We ran HSE06 on Pt<sub>2</sub>NiCuAl<sub>6</sub> (11-20) (P3m1, trigonal) (film thickness 6.2 Å) and found that its density of states within about 0.2 eV of the Fermi energy is 0.335 states/eV per atom.
When RuPt (10-11) (R-3m, rhombohedral) (film thickness 4.7 Å) is calculated with PBEsol, the density of states within about 0.2 eV of the Fermi energy is 1.308 states/eV per atom.